At the ωB97X-D3(BJ) level, the gas-phase oxidative addition Cu(hfac) + CH3CH2I → Cu(C2H5)(hfac)I (hfac: hexafluoroacetylacetonate) (remark: a species has a lower, rearranged form) shows a Hirshfeld charge on the Cu in the product of 0.49 e. At the ωB97X-D3(BJ) level, the gas-phase oxidative addition Cu(hfac) + SiH2Cl2 → Cu(SiH2Cl)(hfac)Cl (hfac: hexafluoroacetylacetonate) (remark: a species has a lower, rearranged form; a species is a high-lying triplet, not what would really form) shows a Hirshfeld charge on the Cu in the product of 0.59 e.